First-principles data

According to PBEsol+D3(BJ), a two-dimensional (2D) nanosheet of ClGa2N has a hole effective mass (harmonic mean over directions) of 0.501 m_0. At the DFT (PBE) level, monoclinic Cs6S6SnZn (Cm) (remark: doubtful) shows a hole effective mass (harmonic mean over directions) of 6.327 m_0. At the PBE+D3(BJ) level, LiAg7O4 (C2/m) shows a hole effective mass (harmonic mean over directions) of 0.474 m_0. At the r2SCAN meta-GGA level, marcasite-type P2Ru (remark: doubtful) shows a hole effective mass (harmonic mean over directions) of 0.340 m_0.